Within vdW-DF, the Zr-Nb compound ZrNb (space group P2$_1$/m) is found to have a volume per atom of 21 Å³ per atom. Ti3Bi (space group P63/mmc) was studied in PBEsol, where its volume per atom equals 18 Å³ per atom.